DFT results

Within LAK ΔSCF on r²SCAN geometries, a Zn atom (neighbours O at 1.89, 1.97 and 2.02 Å; H at 1.65 Å; nearest metal Ga at 3.16 Å; 1.65 Å from the defect) at interstitial H (charge -1; as H on metal; nearest metals Zn at 1.7 Å, In at 1.9 Å, Ga at 3.1 Å, Ga at 3.4 Å and Zn at 3.4 Å) in a-InGaZnO4 at a low density of 5.53 g/cm³ (remark: not checked against measurements; a learned potential made the glass; usually not the lowest form at this charge; without the cell's charged background, about 0.2 eV higher per unit of positive charge) is found to have a core-level Zn 2p binding-energy shift (relative to its element's mean in the defect-free film) of -0.25 eV.

A Ga atom (neighbours O at 1.79, 1.82, 1.83 and 1.90 Å; nearest metal Zn at 3.16 Å) in non-crystalline In–Ga–Zn oxide with [In]:[Ga]:[Zn] = 3:1:1 (defect-free quenched configuration #4) was studied in LAK ΔSCF on r²SCAN geometries (remark: not checked against measurements; a learned potential made the glass), where its core-level Ga 2p binding-energy shift (relative to its element's mean in the defect-free film) equals -0.20 eV.